Relaxed structures from a DFT study of SiH2(NEt2)2 adsorbed on bare Ta(110)

They can include metastable forms and reference structures, such as a clean host or a free molecule. Learned potentials proposed many of the starting structures, and made any amorphous part.

A slab (C8H22N2SiTa64), relaxed in r2SCAN+rVV10 with the first 32 atoms held:
97
Lattice="11.4097 0 0 -3.8032 10.7572 0 0 0 31" pbc="T T F"
Ta 0.951 1.345 5
Ta 3.803 1.345 5
Ta 6.656 1.345 5
Ta 9.508 1.345 5
Ta 0 4.034 5
Ta 2.852 4.034 5
Ta 5.705 4.034 5
Ta 8.557 4.034 5
Ta -0.951 6.723 5
Ta 1.902 6.723 5
Ta 4.754 6.723 5
Ta 7.606 6.723 5
Ta -1.902 9.412 5
Ta 0.951 9.412 5
Ta 3.803 9.412 5
Ta 6.656 9.412 5
Ta 0 0 7.329
Ta 2.852 0 7.329
Ta 5.705 0 7.329
Ta 8.557 0 7.329
Ta -0.951 2.689 7.329
Ta 1.902 2.689 7.329
Ta 4.754 2.689 7.329
Ta 7.606 2.689 7.329
Ta -1.902 5.379 7.329
Ta 0.951 5.379 7.329
Ta 3.803 5.379 7.329
Ta 6.656 5.379 7.329
Ta -2.852 8.068 7.329
Ta 0 8.068 7.329
Ta 2.852 8.068 7.329
Ta 5.705 8.068 7.329
Ta 0.952 1.344 9.64
Ta 3.809 1.335 9.642
Ta 6.657 1.344 9.646
Ta 9.506 1.353 9.64
Ta -0.009 4.037 9.641
Ta 2.829 4 9.601
Ta -0.952 6.725 9.644
Ta 4.754 6.725 9.629
Ta -1.894 9.41 9.641
Ta 6.676 9.441 9.606
Ta 5.702 4.047 9.683
Ta 8.559 4.037 9.653
Ta 1.912 6.722 9.681
Ta 7.594 6.725 9.676
Ta 0.952 9.413 9.655
Ta 3.808 9.398 9.68
Ta 2.815 0.024 11.891
Ta 5.685 0.005 11.882
Ta 8.561 0.002 11.858
Ta -0.911 2.662 11.892
Ta 1.911 2.703 11.904
Ta 4.769 2.675 11.86
Ta 7.638 2.689 11.874
Ta 3.756 5.332 11.866
Ta -1.885 5.363 11.886
Ta 0.931 5.387 11.872
Ta -2.847 8.063 11.866
Ta -0.01 8.091 11.881
Ta 5.733 8.105 11.891
Ta 7.602 10.748 11.903
Ta 6.705 5.371 12.177
Ta 2.819 8.087 12.182
H 3.77 5.348 13.783
Si 4.728 6.68 13.822
H 5.691 7.999 13.786
H 5.148 3.859 14.479
N 6.12 5.712 14.541
H 2.211 10.222 14.542
N 3.385 7.7 14.563
H 4.584 9.41 14.734
H 8.843 5.352 14.766
H 2.115 6.048 14.782
H 7.335 7.392 14.824
H 6.8 3.788 15.038
C 5.872 4.363 15.122
H 1.336 7.584 15.063
C 2.254 7.019 15.26
C 3.781 8.937 15.3
C 7.099 6.479 15.373
C 2.659 9.936 15.503
C 8.384 5.737 15.683
H 6.866 0.085 15.958
H 9.092 6.429 16.144
H 1.854 9.562 16.135
H 6.611 6.784 16.308
H 4.2 8.653 16.273
H 8.239 4.897 16.363
C 5.36 4.335 16.552
H 4.371 4.787 16.618
C 2.439 6.841 16.761
H 5.267 3.296 16.871
H 3.427 6.452 17.004
H 1.698 6.129 17.128
H 6.024 4.841 17.254
H 2.307 7.772 17.313

A slab (C8H22N2SiTa64), relaxed in r2SCAN+rVV10 with the first 32 atoms held:
97
Lattice="11.4097 0 0 -3.8032 10.7572 0 0 0 31" pbc="T T F"
Ta 0.951 1.345 5
Ta 3.803 1.345 5
Ta 6.656 1.345 5
Ta 9.508 1.345 5
Ta 0 4.034 5
Ta 2.852 4.034 5
Ta 5.705 4.034 5
Ta 8.557 4.034 5
Ta -0.951 6.723 5
Ta 1.902 6.723 5
Ta 4.754 6.723 5
Ta 7.606 6.723 5
Ta -1.902 9.412 5
Ta 0.951 9.412 5
Ta 3.803 9.412 5
Ta 6.656 9.412 5
Ta 0 0 7.329
Ta 2.852 0 7.329
Ta 5.705 0 7.329
Ta 8.557 0 7.329
Ta -0.951 2.689 7.329
Ta 1.902 2.689 7.329
Ta 4.754 2.689 7.329
Ta 7.606 2.689 7.329
Ta -1.902 5.379 7.329
Ta 0.951 5.379 7.329
Ta 3.803 5.379 7.329
Ta 6.656 5.379 7.329
Ta -2.852 8.068 7.329
Ta 0 8.068 7.329
Ta 2.852 8.068 7.329
Ta 5.705 8.068 7.329
Ta 0.949 1.342 9.634
Ta 3.8 1.343 9.642
Ta 6.658 1.348 9.642
Ta 9.51 1.343 9.633
Ta -0.011 4.014 9.632
Ta 8.554 4.028 9.643
Ta 1.918 6.711 9.645
Ta 7.606 6.726 9.645
Ta 3.818 9.428 9.629
Ta 6.658 9.417 9.634
Ta 2.845 4.033 9.677
Ta 5.705 4.035 9.655
Ta -0.937 6.716 9.66
Ta 4.751 6.73 9.676
Ta -1.9 9.413 9.654
Ta 0.962 9.404 9.659
Ta 2.84 0.027 11.894
Ta 5.716 0.001 11.881
Ta 11.399 0.008 11.889
Ta -0.947 2.692 11.895
Ta 1.897 2.668 11.874
Ta 4.78 2.66 11.868
Ta 7.645 2.656 11.893
Ta -1.894 5.365 11.871
Ta 6.694 5.361 11.875
Ta -0.033 8.093 11.917
Ta 5.716 8.081 11.864
Ta 8.527 8.074 11.888
Ta 4.749 10.753 11.894
Ta 0.955 5.374 11.961
Ta 2.844 8.073 11.959
Ta 3.871 5.338 12.158
H 3.012 7.944 13.836
H 1.111 5.245 13.857
Si 2.073 6.593 13.998
N 3.591 5.569 14.428
H 6.365 5.262 14.451
H 2.476 3.803 14.633
H 4.814 7.265 14.62
H -1.452 6.577 14.653
H 4.185 3.604 14.951
C 3.331 4.27 15.127
C 4.627 6.346 15.179
H 0.183 9.774 15.301
C 5.94 5.622 15.399
N 1.204 7.221 15.366
H 2.512 8.829 15.534
C -1.266 6.794 15.71
H 6.664 6.311 15.837
H 0.32 5.383 15.854
H -1.498 7.846 15.87
H 5.851 4.752 16.052
C 0.175 6.447 16.065
H 4.207 6.646 16.146
C 1.666 8.409 16.083
H -1.954 6.186 16.304
C 0.62 9.501 16.265
C 3.056 4.379 16.622
H 1.089 10.39 16.693
H 2.289 5.124 16.834
H -0.183 9.193 16.936
H 2.698 3.413 16.982
H 0.331 6.572 17.145
H 2.049 8.107 17.072
H 3.947 4.636 17.195

A slab (C8H22N2SiTa64), relaxed in r2SCAN+rVV10 with the first 32 atoms held:
97
Lattice="11.4097 0 0 -3.8032 10.7572 0 0 0 31" pbc="T T F"
Ta 0.951 1.345 5
Ta 3.803 1.345 5
Ta 6.656 1.345 5
Ta 9.508 1.345 5
Ta 0 4.034 5
Ta 2.852 4.034 5
Ta 5.705 4.034 5
Ta 8.557 4.034 5
Ta -0.951 6.723 5
Ta 1.902 6.723 5
Ta 4.754 6.723 5
Ta 7.606 6.723 5
Ta -1.902 9.412 5
Ta 0.951 9.412 5
Ta 3.803 9.412 5
Ta 6.656 9.412 5
Ta 0 0 7.329
Ta 2.852 0 7.329
Ta 5.705 0 7.329
Ta 8.557 0 7.329
Ta -0.951 2.689 7.329
Ta 1.902 2.689 7.329
Ta 4.754 2.689 7.329
Ta 7.606 2.689 7.329
Ta -1.902 5.379 7.329
Ta 0.951 5.379 7.329
Ta 3.803 5.379 7.329
Ta 6.656 5.379 7.329
Ta -2.852 8.068 7.329
Ta 0 8.068 7.329
Ta 2.852 8.068 7.329
Ta 5.705 8.068 7.329
Ta 6.658 1.349 9.634
Ta 3.818 1.361 9.629
Ta -0.003 4.033 9.642
Ta 2.854 4.038 9.642
Ta 5.706 4.033 9.633
Ta 8.555 4.032 9.634
Ta 4.75 6.718 9.643
Ta 7.595 6.704 9.632
Ta -1.886 9.401 9.645
Ta 3.803 9.415 9.645
Ta 0.961 1.336 9.659
Ta 9.509 1.345 9.654
Ta -0.959 6.724 9.678
Ta 1.901 6.725 9.655
Ta 0.947 9.42 9.676
Ta 6.668 9.406 9.661
Ta 5.716 0.013 11.865
Ta 8.525 0.006 11.888
Ta 11.376 0.027 11.918
Ta 1.912 2.691 11.88
Ta 4.749 2.685 11.894
Ta 7.596 2.699 11.888
Ta 10.446 2.717 11.894
Ta 3.841 5.346 11.893
Ta 0.976 5.351 11.868
Ta 6.658 5.382 11.895
Ta 9.502 5.359 11.873
Ta 2.889 8.051 11.875
Ta 5.711 8.055 11.872
Ta 2.844 0.006 11.956
Ta -2.852 8.065 11.961
Ta 0.065 8.028 12.16
H -0.787 10.633 13.832
H -2.709 7.949 13.858
Si -1.738 9.289 13.997
N -0.225 8.256 14.429
H 2.548 7.941 14.468
H -1.346 6.492 14.619
H 6.136 9.367 14.647
H 1.003 9.946 14.633
H 0.358 6.29 14.956
C -0.496 6.957 15.123
C 0.809 9.026 15.189
H 0.242 1.751 15.307
C 2.117 8.296 15.415
N -2.601 9.931 15.361
H 2.548 0.75 15.54
C 6.329 9.568 15.707
H 7.876 8.112 15.831
H 2.839 8.98 15.863
H 6.124 10.623 15.881
C 1.691 0.348 16.085
H 2.019 7.424 16.062
C 7.76 9.177 16.054
H 0.384 9.326 16.154
C 0.672 1.465 16.27
H 5.626 8.971 16.294
C -0.79 7.065 16.614
H 1.164 2.341 16.7
H -1.561 7.807 16.818
H -0.137 1.177 16.941
H -1.149 6.097 16.969
H 2.064 0.032 17.073
H 7.922 9.287 17.136
H 0.094 7.323 17.198

A slab (C8H22N2SiTa64), relaxed in r2SCAN+rVV10 with the first 32 atoms held:
97
Lattice="11.4097 0 0 -3.8032 10.7572 0 0 0 31" pbc="T T F"
Ta 0.951 1.345 5
Ta 3.803 1.345 5
Ta 6.656 1.345 5
Ta 9.508 1.345 5
Ta 0 4.034 5
Ta 2.852 4.034 5
Ta 5.705 4.034 5
Ta 8.557 4.034 5
Ta -0.951 6.723 5
Ta 1.902 6.723 5
Ta 4.754 6.723 5
Ta 7.606 6.723 5
Ta -1.902 9.412 5
Ta 0.951 9.412 5
Ta 3.803 9.412 5
Ta 6.656 9.412 5
Ta 0 0 7.329
Ta 2.852 0 7.329
Ta 5.705 0 7.329
Ta 8.557 0 7.329
Ta -0.951 2.689 7.329
Ta 1.902 2.689 7.329
Ta 4.754 2.689 7.329
Ta 7.606 2.689 7.329
Ta -1.902 5.379 7.329
Ta 0.951 5.379 7.329
Ta 3.803 5.379 7.329
Ta 6.656 5.379 7.329
Ta -2.852 8.068 7.329
Ta 0 8.068 7.329
Ta 2.852 8.068 7.329
Ta 5.705 8.068 7.329
Ta 0.946 1.341 9.643
Ta 3.804 1.346 9.645
Ta 9.524 1.365 9.602
Ta -0.001 4.033 9.639
Ta 2.84 4.031 9.633
Ta 8.552 4.035 9.642
Ta -0.959 6.713 9.634
Ta 4.745 6.722 9.647
Ta -1.901 9.41 9.646
Ta 6.66 9.429 9.643
Ta 6.664 1.344 9.666
Ta 5.698 4.033 9.651
Ta 1.901 6.723 9.658
Ta 7.601 6.717 9.662
Ta 0.956 9.417 9.653
Ta 3.803 9.398 9.683
Ta 3.796 5.396 11.845
Ta -0.007 8.063 11.842
Ta 2.81 0.029 11.88
Ta 5.637 0.037 11.906
Ta 8.582 0.055 11.907
Ta 1.876 2.699 11.887
Ta 4.711 2.697 11.895
Ta 7.571 2.724 11.916
Ta 10.445 2.663 11.879
Ta 6.695 5.316 11.916
Ta -1.882 5.355 11.891
Ta 0.956 5.391 11.879
Ta -2.818 8.041 11.893
Ta 7.608 10.725 11.906
Ta 5.765 8.024 11.96
Ta 2.801 8.033 12.133
H 7.925 0.05 13.716
H 5.418 7.749 13.802
Si 4.782 9.28 14.021
H 2.076 10.422 14.17
N 3.088 8.572 14.368
H 1.24 6.547 14.782
H 3.793 6.648 14.823
H 1.093 9.11 14.801
H 8.14 8.671 14.91
C 2.087 9.557 14.861
H 9.092 0.91 15.349
C 3.163 7.4 15.306
H 10.779 0.486 15.462
N 5.608 9.618 15.505
C 1.828 6.781 15.675
H 6.056 7.606 15.803
C 9.782 0.232 15.857
C 7.895 8.683 15.977
H 2.007 5.847 16.209
H 3.688 7.718 16.215
C 6.388 8.577 16.178
C 2.334 10.142 16.243
H 1.228 7.426 16.319
H 3.271 10.694 16.279
H 8.398 7.837 16.45
H -3.103 9.601 16.401
H 5.321 0.069 16.479
H 2.363 9.371 17.014
H 6.156 8.584 17.251
C 9.752 0.508 17.354
H 9.938 1.568 17.534
H 8.783 0.249 17.787
H 6.715 10.702 17.89

A slab (C8H22N2SiTa64), relaxed in r2SCAN+rVV10 with the first 32 atoms held:
97
Lattice="11.4097 0 0 -3.8032 10.7572 0 0 0 31" pbc="T T F"
Ta 0.951 1.345 5
Ta 3.803 1.345 5
Ta 6.656 1.345 5
Ta 9.508 1.345 5
Ta 0 4.034 5
Ta 2.852 4.034 5
Ta 5.705 4.034 5
Ta 8.557 4.034 5
Ta -0.951 6.723 5
Ta 1.902 6.723 5
Ta 4.754 6.723 5
Ta 7.606 6.723 5
Ta -1.902 9.412 5
Ta 0.951 9.412 5
Ta 3.803 9.412 5
Ta 6.656 9.412 5
Ta 0 0 7.329
Ta 2.852 0 7.329
Ta 5.705 0 7.329
Ta 8.557 0 7.329
Ta -0.951 2.689 7.329
Ta 1.902 2.689 7.329
Ta 4.754 2.689 7.329
Ta 7.606 2.689 7.329
Ta -1.902 5.379 7.329
Ta 0.951 5.379 7.329
Ta 3.803 5.379 7.329
Ta 6.656 5.379 7.329
Ta -2.852 8.068 7.329
Ta 0 8.068 7.329
Ta 2.852 8.068 7.329
Ta 5.705 8.068 7.329
Ta 3.807 1.337 9.644
Ta 6.661 1.344 9.643
Ta 0.955 1.357 9.644
Ta 9.507 1.351 9.637
Ta 0.002 4.038 9.629
Ta 2.852 4.016 9.624
Ta 8.556 4.033 9.634
Ta -0.954 6.729 9.649
Ta 4.754 6.719 9.645
Ta 0.942 9.409 9.645
Ta 6.651 9.427 9.634
Ta 5.711 4.029 9.66
Ta 1.912 6.722 9.686
Ta 7.597 6.725 9.661
Ta -1.905 9.415 9.65
Ta 3.786 9.401 9.67
Ta 5.678 8.047 11.828
Ta -0.007 0.039 11.888
Ta 2.807 0.027 11.89
Ta 4.801 2.633 11.903
Ta -0.937 2.695 11.863
Ta 1.947 2.706 11.905
Ta 7.642 2.693 11.89
Ta 3.888 5.279 11.942
Ta 0.966 5.403 11.919
Ta 6.72 5.35 11.925
Ta 9.499 5.4 11.905
Ta -0.052 8.073 11.909
Ta 8.484 8.122 11.889
Ta 1.87 10.74 11.858
Ta 4.717 10.744 11.861
Ta 2.837 8.121 12.176
H -0.442 6.351 12.946
H 4.045 5.572 13.861
Si 2.486 5.975 14.04
N 2.834 7.756 14.455
H 4.297 10.094 14.508
H 4.925 7.593 14.568
H 0.769 8.076 14.673
H 0.131 4.75 14.858
H 1.745 9.499 14.96
H 3.891 3.067 15.241
H 1.024 3.295 15.22
C 4.12 8.034 15.168
C 1.689 8.423 15.158
C 4.408 9.502 15.424
N 2.071 5.127 15.487
C 0.85 4.327 15.566
H 5.439 9.611 15.764
H 4.119 7.501 16.126
H 4.008 5.367 16.216
H 3.75 9.935 16.177
C 3.573 3.274 16.266
C 3.142 4.729 16.407
H 2.766 2.582 16.513
C 1.586 8.164 16.655
H 4.411 3.064 16.934
H -0.713 3.743 16.915
H 1.55 7.096 16.864
C 0.226 4.298 16.953
H 0.664 8.622 17.017
H 2.412 8.604 17.214
H 0.012 5.308 17.309
H 2.836 4.933 17.442
H 0.87 3.807 17.685

A slab (C8H22N2SiTa64), relaxed in r2SCAN+rVV10 with the first 32 atoms held:
97
Lattice="11.4097 0 0 -3.8032 10.7572 0 0 0 31" pbc="T T F"
Ta 0.951 1.345 5
Ta 3.803 1.345 5
Ta 6.656 1.345 5
Ta 9.508 1.345 5
Ta 0 4.034 5
Ta 2.852 4.034 5
Ta 5.705 4.034 5
Ta 8.557 4.034 5
Ta -0.951 6.723 5
Ta 1.902 6.723 5
Ta 4.754 6.723 5
Ta 7.606 6.723 5
Ta -1.902 9.412 5
Ta 0.951 9.412 5
Ta 3.803 9.412 5
Ta 6.656 9.412 5
Ta 0 0 7.329
Ta 2.852 0 7.329
Ta 5.705 0 7.329
Ta 8.557 0 7.329
Ta -0.951 2.689 7.329
Ta 1.902 2.689 7.329
Ta 4.754 2.689 7.329
Ta 7.606 2.689 7.329
Ta -1.902 5.379 7.329
Ta 0.951 5.379 7.329
Ta 3.803 5.379 7.329
Ta 6.656 5.379 7.329
Ta -2.852 8.068 7.329
Ta 0 8.068 7.329
Ta 2.852 8.068 7.329
Ta 5.705 8.068 7.329
Ta 3.807 1.324 9.624
Ta 9.507 1.344 9.631
Ta 0.955 1.351 9.641
Ta -0.956 6.725 9.647
Ta 1.895 6.723 9.646
Ta 7.603 6.73 9.641
Ta -1.898 9.42 9.64
Ta 0.95 9.402 9.638
Ta 3.809 9.411 9.637
Ta 6.659 9.421 9.63
Ta 6.66 1.34 9.657
Ta -0.005 4.036 9.655
Ta 2.853 4.03 9.675
Ta 5.705 4.038 9.666
Ta 8.545 4.035 9.661
Ta 4.742 6.72 9.665
Ta 5.684 8.085 11.846
Ta 0.004 0.001 11.864
Ta 2.901 0.008 11.898
Ta 8.586 0.002 11.886
Ta 4.846 2.542 11.935
Ta 1.903 2.716 11.927
Ta 7.677 2.658 11.93
Ta 10.443 2.703 11.905
Ta 6.656 5.35 11.893
Ta 0.908 5.373 11.92
Ta 9.423 5.433 11.889
Ta -2.851 8.107 11.889
Ta -0.038 8.086 11.891
Ta 2.824 8.068 11.863
Ta 1.947 10.678 11.904
Ta 3.755 5.439 12.092
H 0.483 3.66 12.949
H 4.946 2.762 13.888
Si 3.482 3.46 13.935
H 6.099 4.664 14.084
N 4.075 5.144 14.371
H 3.757 7.877 14.633
H 5.801 6.293 14.727
C 5.489 5.247 14.804
H 2.182 5.888 14.843
H 0.114 1.776 14.888
H 4.019 1.078 15.089
N 2.691 2.671 15.257
H 1.128 4.039 15.328
C 3.175 5.894 15.299
H 2.376 0.59 15.426
C 3.586 7.328 15.567
C 3.136 1.342 15.677
C 0.316 2.149 15.896
C 1.457 3.156 15.88
H 2.783 7.836 16.103
H 5.53 3.627 16.239
C 5.8 4.684 16.181
H 3.105 5.343 16.244
H 4.492 7.404 16.171
H -0.59 2.633 16.266
H 6.871 4.772 16.368
H 0.522 1.292 16.538
H 1.663 3.488 16.907
H 5.273 5.22 16.971
C 3.47 1.268 17.161
H 3.835 0.269 17.408
H 4.244 1.991 17.424
H 2.597 1.466 17.784

A slab (C8H22N2SiTa64), relaxed in r2SCAN+rVV10 with the first 32 atoms held:
97
Lattice="11.4097 0 0 -3.8032 10.7572 0 0 0 31" pbc="T T F"
Ta 0.951 1.345 5
Ta 3.803 1.345 5
Ta 6.656 1.345 5
Ta 9.508 1.345 5
Ta 0 4.034 5
Ta 2.852 4.034 5
Ta 5.705 4.034 5
Ta 8.557 4.034 5
Ta -0.951 6.723 5
Ta 1.902 6.723 5
Ta 4.754 6.723 5
Ta 7.606 6.723 5
Ta -1.902 9.412 5
Ta 0.951 9.412 5
Ta 3.803 9.412 5
Ta 6.656 9.412 5
Ta 0 0 7.329
Ta 2.852 0 7.329
Ta 5.705 0 7.329
Ta 8.557 0 7.329
Ta -0.951 2.689 7.329
Ta 1.902 2.689 7.329
Ta 4.754 2.689 7.329
Ta 7.606 2.689 7.329
Ta -1.902 5.379 7.329
Ta 0.951 5.379 7.329
Ta 3.803 5.379 7.329
Ta 6.656 5.379 7.329
Ta -2.852 8.068 7.329
Ta 0 8.068 7.329
Ta 2.852 8.068 7.329
Ta 5.705 8.068 7.329
Ta 0.952 1.339 9.643
Ta 3.806 1.343 9.643
Ta 0 4.033 9.623
Ta 2.847 4.034 9.639
Ta 8.565 4.038 9.624
Ta -0.948 6.718 9.632
Ta 4.745 6.712 9.642
Ta -1.895 9.414 9.644
Ta 0.953 9.405 9.642
Ta 6.661 1.347 9.656
Ta 9.502 1.343 9.664
Ta 5.701 4.034 9.652
Ta 1.897 6.733 9.657
Ta 7.612 6.722 9.651
Ta 3.802 9.414 9.692
Ta 6.67 9.421 9.655
Ta -0.954 2.709 11.848
Ta 2.836 0.027 11.894
Ta 5.715 0.014 11.903
Ta 1.878 2.671 11.892
Ta 4.669 2.743 11.886
Ta 7.578 2.724 11.894
Ta 6.707 5.312 11.917
Ta -1.888 5.355 11.886
Ta 0.939 5.387 11.856
Ta 3.836 5.393 11.88
Ta 5.848 7.945 11.901
Ta -2.761 8.033 11.913
Ta -0.013 8.075 11.865
Ta -3.741 10.71 11.914
Ta 8.529 0.045 12.043
Ta 2.776 8.057 12.072
H 7.097 1.07 12.941
Si 4.508 8.947 13.816
H 5.795 7.973 13.908
H 7.107 9.911 14.163
H 4.31 6.218 14.412
N 3.193 7.982 14.537
N 5.125 10.452 14.543
H 8.612 2.423 14.7
H 0.512 7.416 14.674
H 10.695 0.801 14.784
H 1.864 9.564 14.815
C 6.555 10.523 14.902
H 2.668 6.003 15.002
H 7.059 0.446 15.077
C 3.548 6.648 15.077
C 2.151 8.659 15.357
C 8.073 0.47 15.476
C 0.912 7.823 15.609
C 8.5 1.914 15.664
H 0.14 8.454 16.052
H 9.444 2.007 16.203
H 7.735 2.444 16.234
H 1.097 6.989 16.288
H 2.586 8.971 16.314
C 6.915 9.992 16.279
H 6.619 8.946 16.382
H -3.413 10.049 16.412
H 4.248 10.721 16.449
C 4.096 6.666 16.494
H 4.97 7.316 16.566
H 4.404 5.658 16.777
H 6.447 10.568 17.079
H 3.355 7.005 17.22

A slab (C8H22N2SiTa64), relaxed in r2SCAN+rVV10 with the first 32 atoms held:
97
Lattice="11.4097 0 0 -3.8032 10.7572 0 0 0 31" pbc="T T F"
Ta 0.951 1.345 5
Ta 3.803 1.345 5
Ta 6.656 1.345 5
Ta 9.508 1.345 5
Ta 0 4.034 5
Ta 2.852 4.034 5
Ta 5.705 4.034 5
Ta 8.557 4.034 5
Ta -0.951 6.723 5
Ta 1.902 6.723 5
Ta 4.754 6.723 5
Ta 7.606 6.723 5
Ta -1.902 9.412 5
Ta 0.951 9.412 5
Ta 3.803 9.412 5
Ta 6.656 9.412 5
Ta 0 0 7.329
Ta 2.852 0 7.329
Ta 5.705 0 7.329
Ta 8.557 0 7.329
Ta -0.951 2.689 7.329
Ta 1.902 2.689 7.329
Ta 4.754 2.689 7.329
Ta 7.606 2.689 7.329
Ta -1.902 5.379 7.329
Ta 0.951 5.379 7.329
Ta 3.803 5.379 7.329
Ta 6.656 5.379 7.329
Ta -2.852 8.068 7.329
Ta 0 8.068 7.329
Ta 2.852 8.068 7.329
Ta 5.705 8.068 7.329
Ta 9.504 1.35 9.637
Ta -0.001 4.032 9.631
Ta 5.712 4.033 9.64
Ta 8.563 4.039 9.629
Ta -0.947 6.729 9.642
Ta 4.757 6.719 9.647
Ta 7.612 6.729 9.64
Ta -1.923 9.409 9.624
Ta 3.804 9.406 9.646
Ta 6.645 9.408 9.637
Ta 0.944 1.348 9.657
Ta 3.807 1.346 9.666
Ta 6.656 1.332 9.665
Ta 2.857 4.023 9.661
Ta 1.905 6.719 9.655
Ta 0.946 9.412 9.675
Ta 7.629 2.676 11.846
Ta 2.68 0.038 11.932
Ta 11.318 0.016 11.903
Ta -0.96 2.717 11.886
Ta 1.848 2.746 11.93
Ta 4.726 2.682 11.894
Ta 3.882 5.316 11.889
Ta -1.903 5.382 11.863
Ta 0.968 5.367 11.905
Ta 6.691 5.393 11.889
Ta 2.86 8.026 11.92
Ta 5.733 8.039 11.891
Ta -2.863 8.116 11.898
Ta 0.024 8.077 11.927
Ta 4.762 10.731 11.864
Ta 1.974 10.731 12.091
H 1.387 7.053 12.948
H 2.852 0.203 13.886
Si 0.2 9.817 13.93
H 4.254 1.927 14.072
N 5.386 0.184 14.371
H 8.065 0.808 14.635
H 5.888 2.198 14.719
C 5.008 1.552 14.796
H -0.251 6.066 14.887
H 2.92 9.411 14.851
H -2.23 9.504 15.068
N -0.281 8.796 15.242
H 1.534 7.786 15.316
C 2.591 10.35 15.303
H -2.131 7.795 15.415
C 7.605 0.464 15.569
C -1.682 8.766 15.662
C 0.029 6.389 15.894
C 0.593 7.801 15.87
H 4.55 10.636 16.106
H 3.463 1.054 16.228
H 7.371 1.343 16.171
C 4.367 1.662 16.17
H 2.093 10.103 16.247
H 0.787 5.701 16.272
H 4.089 2.702 16.352
H -0.85 6.3 16.534
H 0.838 8.113 16.895
H 5.046 1.35 16.965
C -1.866 9.063 17.143
H -2.93 9.067 17.391
H -1.45 10.039 17.401
H -1.381 8.314 17.771

A slab (C8H22N2SiTa64), relaxed in rev-vdW-DF2 with the first 32 atoms held:
97
Lattice="11.4314 0 0 -3.8105 10.7776 0 0 0 31.0589" pbc="T T F"
Ta 0.953 1.348 5.009
Ta 3.81 1.348 5.009
Ta 6.669 1.348 5.009
Ta 9.526 1.348 5.009
Ta 0 4.042 5.009
Ta 2.857 4.042 5.009
Ta 5.716 4.042 5.009
Ta 8.573 4.042 5.009
Ta -0.953 6.736 5.009
Ta 1.906 6.736 5.009
Ta 4.763 6.736 5.009
Ta 7.621 6.736 5.009
Ta -1.906 9.43 5.009
Ta 0.953 9.43 5.009
Ta 3.81 9.43 5.009
Ta 6.669 9.43 5.009
Ta 0 0 7.343
Ta 2.857 0 7.343
Ta 5.716 0 7.343
Ta 8.573 0 7.343
Ta -0.953 2.694 7.343
Ta 1.906 2.694 7.343
Ta 4.763 2.694 7.343
Ta 7.621 2.694 7.343
Ta -1.906 5.389 7.343
Ta 0.953 5.389 7.343
Ta 3.81 5.389 7.343
Ta 6.669 5.389 7.343
Ta -2.857 8.083 7.343
Ta 0 8.083 7.343
Ta 2.857 8.083 7.343
Ta 5.716 8.083 7.343
Ta 2.835 4.01 9.62
Ta 6.687 9.458 9.626
Ta 0.952 1.347 9.656
Ta 3.815 1.339 9.659
Ta 6.669 1.347 9.663
Ta 9.523 1.354 9.658
Ta -0.009 4.044 9.658
Ta 8.571 4.047 9.676
Ta 5.711 4.058 9.701
Ta -0.953 6.737 9.663
Ta 1.92 6.736 9.7
Ta 4.763 6.737 9.656
Ta 7.604 6.737 9.698
Ta -1.898 9.429 9.659
Ta 0.958 9.428 9.677
Ta 3.817 9.413 9.698
Ta 2.826 0.019 11.907
Ta 5.699 0.006 11.903
Ta -0.923 2.671 11.906
Ta 1.91 2.703 11.919
Ta 4.771 2.686 11.879
Ta 7.642 2.694 11.898
Ta 3.765 5.335 11.902
Ta -1.894 5.377 11.905
Ta 0.94 5.395 11.884
Ta -2.858 8.082 11.883
Ta -0.008 8.101 11.902
Ta 5.745 8.124 11.921
Ta 4.765 10.776 11.878
Ta 7.617 10.772 11.919
Ta 6.712 5.375 12.18
Ta 2.827 8.112 12.185
H 3.773 5.354 13.83
H 5.699 8.031 13.832
Si 4.736 6.697 13.864
H 5.095 3.903 14.584
N 6.138 5.727 14.587
N 3.372 7.719 14.594
H 2.228 10.275 14.598
H 8.909 5.446 14.687
H 2.065 6.078 14.73
H 4.593 9.42 14.803
H 7.34 7.431 14.852
H 6.791 3.765 15.02
H 1.302 7.631 15.037
C 5.887 4.379 15.181
C 2.211 7.039 15.245
C 7.14 6.496 15.393
C 3.772 8.944 15.358
C 8.454 5.771 15.64
C 2.658 9.959 15.566
H 6.882 0.078 16.052
H -2.271 6.461 16.126
H 1.832 9.581 16.184
H 8.348 4.883 16.279
H 4.181 8.638 16.338
H 6.684 6.776 16.362
C 5.494 4.352 16.653
C 2.342 6.804 16.748
H 4.563 4.909 16.828
H 5.315 3.308 16.949
H 3.292 6.316 17
H 1.527 6.142 17.076
H 6.271 4.759 17.315
H 2.275 7.731 17.333
